Calculated properties

aqueous-phase [Cu(HSO4)(H2O)3], seesaw, singlet, ligand bound by 1 sulfuryl O, protonated at sulfuryl O; ligand, in any protonation state: sulfate by B3LYP-D4/C-PCM with 12 explicit outer waters (remark: a species often fell apart among outer waters) -> mean bond length from Cu to the ligand's sulfuryl O 2.358 Å, average Cu–O distance to the coordinated water molecules 2.103 angstrom, number of hydrogen bonds accepted from the solute by outer-shell water molecules 5, H-bond count with outer waters (solute as acceptor) 4